Calculated properties

According to ωB97X-D3(BJ), gaseous SiF3(hfac)⁻ (doublet, anion of: trifluoro(hexafluoroacetylacetonato)silane) has a shortest center-to-ligand Si-F distance of 1.620 angstrom, a maximum centre-to-ligand Si–F distance of 1.652 angstrom, a shortest center-to-ligand Si-O distance of 1.700 angstrom, a maximum centre-to-ligand Si–O distance of 1.805 angstrom, a min ∠F-Si-F of 91 degrees and a largest ∠F–Si–F of 120 degrees.
At the ωB97X-D3(BJ) level, gaseous SiF2(OSiMe3)⁺ (singlet, rearranged, cation of: difluoro(trimethylsiloxo)silicon) shows a smallest Si–F separation of 1.584 angstrom.